L12 TiPd3 [Pm-3m] by DFT-r2SCAN => magnetic moment 0.0 μB/atom
Pd6P [P4/mmm] by DFT-r2SCAN => magnetic moment 0.0 μB/atom
CoRhO3 [Pna21] by DFT-r2SCAN => magnetic moment 0.0 μB/atom
rhombohedral CsGeBr3 by r2SCAN+rVV10 => magnetic moment 0.0 μB/atom
gamma-Na2MoO4 by DFT-r2SCAN => magnetic moment 0.0 μB/atom
monoclinic Y2CuO2I3 [Pm] by r2SCAN+rVV10 => magnetic moment 0.0 μB/atom
orthorhombic AcRh6GaGe3 (actinium rhodium gallium germanide) [Amm2] by DFT-r2SCAN => magnetic moment 0.0 μB/atom
NdNiSb [P63/mmc] by DFT-PBE (remark: 4f moments left out) => magnetic moment 0.0 μB/atom
huntite-type GdAl3(BO3)4 by DFT-r2SCAN (remark: the magnetic order is undecided) => magnetic moment 0.3 μB/atom
CsN3 [P4/mmm] by r2SCAN+rVV10 => magnetic moment 0.0 μB/atom
Sr2P2O7 [Pnma] by DFT-r2SCAN => magnetic moment 0.0 μB/atom
ilmenite-type ZnTiO3 [R-3] by DFT-r2SCAN => magnetic moment 0.0 μB/atom
orthorhombic Sr3Rh8B6 (strontium rhodium boride) [Fmmm] by DFT-r2SCAN => magnetic moment 0.0 μB/atom
LuTeCl [C2/m] by vdW-DF-cx => magnetic moment 0.0 μB/atom
orthorhombic SrAl3 intermetallic [Cmcm] by DFT-r2SCAN => magnetic moment 0.0 μB/atom
rhombohedral YInS2 (yttrium indium sulfide) [R-3m] by r2SCAN+rVV10 => magnetic moment 0.0 μB/atom
monoclinic K2Si4O9 [C2] by DFT-r2SCAN => magnetic moment 0.0 μB/atom
tetragonal LaCuBiAs (lanthanum copper bismuth arsenide) [P4/nmm] by DFT-PBEsol => magnetic moment 0.0 μB/atom
monoclinic SmHo2Ni2 intermetallic [C2/m] by DFT-r2SCAN (remark: 4f moments left out) => magnetic moment 0.1 μB/atom
cubic Pd3ThSe4 (palladium thorium selenide) [Pm-3n] by r2SCAN+rVV10 => magnetic moment 0.0 μB/atom
Mg2PoTe [P3m1] by r2SCAN+rVV10 => magnetic moment 0.0 μB/atom
orthorhombic Ba5Te2O11 [Immm] by r2SCAN+rVV10 => magnetic moment 0.0 μB/atom
cubic HfNi6Sb (hafnium nickel antimonide) [Fm-3m] by DFT-r2SCAN => magnetic moment 0.0 μB/atom
Na2MgCl4 [Pbam] by DFT-r2SCAN => magnetic moment 0.0 μB/atom
orthorhombic ZrTi2Al intermetallic [Cmcm] by DFT-r2SCAN => magnetic moment 0.0 μB/atom
tetragonal ordered GaZr0.5Ti0.5Se [P4mm] by r2SCAN+rVV10 (remark: the magnetic order is undecided) => magnetic moment 0.0 μB/atom
tetragonal CsLiIr4Si3 (cesium lithium iridium silicide) [P4/mmm] by DFT-PBE => magnetic moment 0.0 μB/atom
rhombohedral WReB6 (tungsten rhenium boride) [R3m] by DFT-r2SCAN => magnetic moment 0.0 μB/atom
orthorhombic ZrBi intermetallic [Cmcm] by DFT-r2SCAN => magnetic moment 0.0 μB/atom
rhombohedral Zr2InCBi [R3m] by DFT-r2SCAN => magnetic moment 0.0 μB/atom
rhombohedral Zr3Tl2N2 (zirconium thallium nitride) [R-3m] by DFT-r2SCAN => magnetic moment 0.0 μB/atom
cubic ordered Cs0.75K0.25H [I-43m] by r2SCAN+rVV10 => magnetic moment 0.0 μB/atom